Crystal	Symmetry	System	Method	Remark	Result
gas-phase dissociative electron attachment e⁻ + toluene → C7H7 (SMILES Cc1[c]cccc1) + H⁻	-	-	CCSD(T)//ωB97X-D3(BJ)	not checked against measurements	reaction threshold energy from thermochemistry at 0 K 4.07 eV
InP	F-43m	compressive loading in the [111] direction, uniaxial stress state	GGA-PBEsol	not checked against measurements	ideal compressive strength (first maximum of the true stress) 15.4 GPa; compressive ε_eng at σ_peak 21.1 %